DFT results

When FeCoPd6 in P4/mmm is calculated with PBEsol, the net magnetic moment μ is 0.9 μ_B/atom. When Fe3Co3Cu4 in P3m1 (lattice parameters set to Fe3Co3Pd4 values) is calculated with HSE12s, the net magnetic moment μ is 1.7 μ_B/atom. We ran TASK on MnTe in P42/mnm (on the lattice of ZnTe) and found that its net magnetic moment μ is 2.5 μ_B/atom. When defect chalcopyrite manganese gallium selenide (+1% strain applied along the [001] axis) is calculated with PBEsol, the net magnetic moment μ is 0.7 μ_B/atom. When CaMnRuSi2 in I-4m2 (uud state) is calculated with BEEF-vdW, the net magnetic moment μ is 0.2 μ_B/atom. We ran HSE06 on NaAgBaMnV2O8 in P3m1 and found that its net magnetic moment μ is 0.4 μ_B/atom. We ran r2SCAN+rVV10 on NbVSSe3 in P3m1 and found that its net magnetic moment μ is 0.2 μ_B/atom. We ran optB88-vdW on CrNb2CN2 in I4/mmm and found that its net magnetic moment μ is 0.3 μ_B/atom. When CaMn2O5 in Pmmn is calculated with BEEF-vdW (remark: not the ground state), the net magnetic moment μ is 0.8 μ_B/atom. When ordered Ta0.5Nb0.5Co2 in P-3m1 is calculated with HISS, the net magnetic moment μ is 1.6 μ_B/atom. When Hf2MnNi3 in R-3m (↑↑ spin arrangement) is calculated with PBEsol, the net magnetic moment μ is 0.4 μ_B/atom. When Mn5Al6 in Immm is calculated with HSE03, the net magnetic moment μ is 1.5 μ_B/atom. When CrGaB2O6 in R-3 (uud state) is calculated with TASK, the net magnetic moment μ is 0.1 μ_B/atom. When La2NiO4 in I4/mmm (+1.5% uniaxial strain along [001]) is calculated with r²SCAN (remark: not the ground state), the net magnetic moment μ is 0.3 μ_B/atom. When Sc3CoCu2 in P4/mmm is calculated with PBEsol, the net magnetic moment μ is 0.1 μ_B/atom. We ran PBEsol on Mn4Pd4Pt5 in I4/m and found that its net magnetic moment μ is 1.3 μ_B/atom.